Q: What does DFT-r2SCAN give for NaAlHfO4 (I-4)?
A: The lowest optical phonon at the zone centre (negative if imaginary) is 129.3 cm⁻¹.

Task: estimate the DFT-PBEsol result for Sc4SbTe4 (C2/m) ([001] axis strained uniaxially by -3%).
Answer: density of states within about 0.2 eV of the Fermi level 0.319 states/eV per atom, energy relative to the unstrained cell 4.777 meV/atom and uniaxial stress, positive in tension -1.927 GPa

Q: What does DFT-r2SCAN give for AlSiCN (P3m1) (-0.8% uniaxial strain along [11-20])?
A: The calculated band gap is 3.79 eV.

Q: What does PBEsol+U give for HgLi4N2 (R-3m)?
A: The calculated smallest direct gap is 1.353 eV.

Q: What does r2SCAN-L give for Ag2Lu3YO4 (Amm2)?
A: The density of states within about 0.4 eV of the Fermi level is 0.181 states/eV per atom.

Task: estimate the DFT-r2SCAN result for CaMgTe2 (P4/mmm).
Answer: volume 29.7 Å³ per atom

Task: estimate the r2SCAN+D3(BJ) result for Na2LiWO3F3 (R3).
Answer: calculated band gap 5.01 eV

Task: estimate the DFT-PBEsol result for TiTa2N3 (P-62c).
Answer: bulk modulus 300 GPa